First-principles data

Compound & Space group & System & Method & Remark & Top optical phonon [cm-1] \\
\hline
Ag₂ZnPbS₄ & I-4 & (001)-plane biaxial strain: -1.5% & DFT (LDA) & doubtful: differences from other cells or methods may come from unequal k-meshes, smearings or other settings; without LO-TO splitting & 317 \\